formula, symmetry, system, functional, remark, result
In₅GaAs₃Sb₃, P3m1, "neutral In vacancy (VIn) (site 1 of 5), 36-atom cell, from the pure elements", HSE06, doubtful: it includes the strain energy of another functional's geometry, formation energy E_f 2.5 eV
PtPdSe₂S₂, C2/m, -, HSE06+D3(BJ), -, computed bandgap 0.6 eV